When Ni4LaCa (R-3m) is calculated with r2SCAN, the computed VBM–CBM gap is 0.00 eV.
We ran r2SCAN on AlPtCa (Pnma) and found that its net spin moment is 0.00 Bohr magnetons per atom.